{"compound": "hafnium zirconium copper boride HfZrCu₆B", "space_group": "P4mm, no. 99", "method": "GGA-PBE", "formation energy [eV/atom]": -0.01}
{"compound": "vanadium titanium silicide VTi₃Si₈", "space_group": "Pmm2, no. 25", "method": "GGA-PBEsol", "formation energy [eV/atom]": -0.60}
{"compound": "Sn2SiGe3", "space_group": "P3m1", "method": "r2SCAN meta-GGA", "formation energy [eV/atom]": 0.11}
{"compound": "tungsten cobalt nickel silicide W₂CoNiSi₂", "space_group": "R-3m, no. 166", "method": "GGA-PBEsol", "formation energy [eV/atom]": 0.12}